First-principles data

We ran DFT-PBEsol on Ti$_{2}$NbGe$_{6}$ (space group C222) and found that its E$_{f}$ is -0.50 eV atom⁻¹. When a thin film exposing the (11$\bar{2}$0) face of Rb$_{4}$BeP$_{2}$ (slab thickness of about 9 Å, indexed in the ordered cell, Be atoms nearest the surface replaced with Cd) is calculated with HSEsol, the computed smallest direct gap is 0.866 eV. When the PbCl2-type europous chloride(010) surface (film 6.6 angstroms in thickness) is calculated with DFT-HSE06, the IP is 5.80 eV. When the (001) surface of Sc2Ti2Sn2N (space group I4/mmm) (14.7 Å film) is calculated with r²SCAN+rVV10 (remark: doubtful: it includes the strain energy of another functional's geometry), the γ$_{surf}$ is 0.89 J m⁻². When a $\mathrm{Ga_{Cd}}$ center (3-fold site) in KCd$_{4}$P$_{3}$ (space group R$\bar{3}$m) (1-in-16 replacement) is calculated with DFT-r2SCAN (remark: doubtful), the energy of substitution is 0.51 eV. We ran r²SCAN+SOC on a $\mathrm{Li_{Cu}}$ center (site 1 of 3) in Ca$_{4}$Cu$_{3}$Al (space group Pmm2) (1-in-12 replacement) (remark: doubtful: it includes the strain energy of another functional's geometry) and found that its energy of substitution is 0.37 eV. When a $\mathrm{Y_{Nb}}$ (q = 0) center in Y$_{2}$Nb$_{2}$C$_{3}$ (space group P$\bar{1}$) (35-atom supercell, referenced to the pure elements) is calculated with BEEF-vdW (remark: doubtful: it includes the strain energy of another functional's geometry), the ΔE$_{f}$ is 0.98 eV. When a neutral Al interstitial in AgAl6 (space group R-3m) (28-atom cell, Ag-rich) is calculated with MS0 (remark: doubtful: it includes the strain energy of another functional's geometry), the ΔE$_{f}$ is 3.43 eV. When Ba$_{3}$Zn$_{2}$Pb$_{4}$ (space group C2/m) is calculated with BEEF-vdW, the density of states within about 0.4 eV of the Fermi energy is 0.354 states/eV per atom. When the Nb$_{3}$WMo$_{8}$(001) surface (space group Immm) (film 4.7 angstroms in thickness) is calculated with DFT-HSE06 (remark: doubtful: it includes the strain energy of another functional's geometry), the γ$_{surf}$ is 3.96 J m⁻². We ran DFT-HSE06 on a $\mathrm{V_{Ga}}$ (q = 0) center (site 5 of 6) in InGa$_{6}$P$_{2}$As$_{5}$ (space group Imm2) (28-atom supercell, referenced to the pure elements) (remark: doubtful: it includes the strain energy of another functional's geometry) and found that its ΔE$_{f}$ is 4.66 eV. When Ru substituting for Nb in LiNbO2 (space group P63/mmc) (1 in 8) is calculated with MACE-MPA-0 (machine-learned potential), the energy of substitution is 3.76 eV.